DFT results

Ta5AlSi2 in I4/mcm, neutral interstitial hydrogen atom (H_i), 32-atom cell, from the pure elements by r2SCAN+rVV10 (remark: doubtful: it includes the strain energy of another functional's geometry) -> E_f -0.51 eV
SrCa3Zn8 in Cm, neutral interstitial nitrogen atom (N_i), 36-atom cell, from the pure elements by HSE06 (remark: doubtful: it includes the strain energy of another functional's geometry) -> E_f 0.24 eV
GaAl5P3As3 in Pm, neutral interstitial hydrogen atom (H_i), 24-atom cell, from the pure elements by PBEsol+D3(BJ) (remark: doubtful: it includes the strain energy of another functional's geometry) -> E_f 1.52 eV
KAgC2 in P4/mmm, neutral K interstitial, 32-atom cell, from the pure elements by r2SCAN -> E_f -0.08 eV
TaMo4Si3 in C2/c, neutral silicon monovacancy (V_Si) (next to 8 Mo and 2 Si), 32-atom cell, from the pure elements by r2SCAN -> E_f 2.47 eV
Cs2HgClBr3 in Immm, neutral mercury interstitial (Hg_i), 35-atom cell, from the pure elements by AM05 (remark: doubtful: it includes the strain energy of another functional's geometry) -> E_f 0.62 eV
HfZrAu2Ge4 in P4mm, neutral zirconium monovacancy (V_Zr), 32-atom cell, from the pure elements by PET-MAD-S 1.6 (machine-learned potential) -> E_f 3.27 eV
CrNi14Cu in P4/mmm, neutral nickel monovacancy (V_Ni) (site 5 of 5), 32-atom cell, from the pure elements by PET-OMat-S (machine-learned potential) -> E_f 1.62 eV
TiMo6Co in C2/m, neutral Mo vacancy (next to 2 Co, 10 Mo and 2 Ti), 24-atom cell, from the pure elements by r2SCAN+rVV10 (remark: doubtful: it includes the strain energy of another functional's geometry) -> E_f 3.18 eV
In4Al4As5Sb3 in Cm, neutral Sb vacancy (next to 1 Al and 3 In), 32-atom cell, from the pure elements by vdW-DF-C09 (remark: doubtful: it includes the strain energy of another functional's geometry) -> E_f 1.84 eV
MgIrPtZn in F-43m, neutral interstitial nitrogen atom (N_i), 32-atom cell, from the pure elements by HSE06 (remark: doubtful: it includes the strain energy of another functional's geometry) -> E_f 3.64 eV
SbP5 in Cm, neutral phosphorus monovacancy (V_P) (site 4 of 5), 60-atom cell, Sb-rich by TM (remark: doubtful: it includes the strain energy of another functional's geometry) -> E_f 1.48 eV
Ag3CuIn8 in P422, neutral copper-on-silver antisite defect (Cu_Ag) (site 1 of 3), 24-atom cell, from the pure elements by PBEsol -> E_f 0.10 eV
In5AlN3P3 in P3m1, neutral interstitial fluorine atom (F_i), 36-atom cell, from the pure elements by HSE06 (remark: doubtful: it includes the strain energy of another functional's geometry) -> E_f -1.53 eV
In6P4AsSb in C2, neutral phosphorus monovacancy (V_P) (site 2 of 4), 36-atom cell, from the pure elements by PET-OMat-S (machine-learned potential) -> E_f 2.11 eV
CdZn5SSe5 in Cm, neutral Zn vacancy (site 4 of 5), 36-atom cell, from the pure elements by SG4 -> E_f 3.18 eV
NaYTl2Cl6 in R-3, neutral yttrium monovacancy (V_Y), 40-atom cell, from the pure elements by PBEsol -> E_f 9.66 eV
Ca2GeP2 in Cmc21, neutral phosphorus monovacancy (V_P) (5-fold site), 30-atom cell, from the pure elements by HSE06 (remark: doubtful: it includes the strain energy of another functional's geometry) -> E_f 1.86 eV
TaCuGaAl in Pmmm, neutral Ga-on-Cu antisite, 32-atom cell, from the pure elements by r2SCAN -> E_f 0.33 eV
BaIr4Ge6 in I-42m, neutral Ge vacancy (site 2 of 2), 33-atom cell, from the pure elements by r2SCAN+SOC (remark: doubtful: it includes the strain energy of another functional's geometry) -> E_f 0.86 eV
Ge7Si5 in Pm, neutral Si-on-Ge antisite (site 7 of 7), 24-atom cell, Si-rich by PBEsol -> E_f 0.01 eV
Ca2TiO4 in Fddd, neutral titanium-on-calcium antisite defect (Ti_Ca), 28-atom cell, from the pure elements by PBEsol -> E_f 2.88 eV
Cd8SSeTe6 in R3m, neutral sulfur-on-tellurium antisite defect (S_Te) (site 3 of 6), 48-atom cell, from the pure elements by r2SCAN -> E_f -0.40 eV
Mg2PdZn5 in I4/mmm, neutral palladium monovacancy (V_Pd), 32-atom cell, from the pure elements by MS-PBEl (remark: doubtful: it includes the strain energy of another functional's geometry) -> E_f 1.82 eV
Sr2Rh2GeSi in P4mm, neutral rhodium monovacancy (V_Rh), 24-atom cell, from the pure elements by HSE06 (remark: doubtful: it includes the strain energy of another functional's geometry) -> E_f 3.00 eV
PdSnSe3 in C2/m, neutral palladium monovacancy (V_Pd), 30-atom cell, from the pure elements by LDA (remark: doubtful: it includes the strain energy of another functional's geometry) -> E_f 2.20 eV
NbCo2Al3 in P4/mmm, neutral Co vacancy, 24-atom cell, from the pure elements by BLYP (remark: doubtful: it includes the strain energy of another functional's geometry) -> E_f 0.67 eV
TiNi2Ga in P4/mmm, neutral gallium-on-nickel antisite defect (Ga_Ni), 32-atom cell, from the pure elements by r2SCAN -> E_f 0.81 eV
Nb2Ni3Si in R-3m, neutral niobium monovacancy (V_Nb), 24-atom cell, from the pure elements by AM05 (remark: doubtful: it includes the strain energy of another functional's geometry) -> E_f 2.94 eV
HfVO4 in P2/c, neutral oxygen monovacancy (v_O) (4-fold site), 24-atom cell, from the pure elements by r2SCAN -> E_f 5.18 eV
SrAgO2 in P4/mmm, neutral interstitial hydrogen atom (H_i), 32-atom cell, from the pure elements by MACE-MPA-0 (machine-learned potential) -> E_f -0.90 eV
Y2Sc2GaN5 in R-3m, neutral Y vacancy, 30-atom cell, from the pure elements by r2SCAN -> E_f 9.04 eV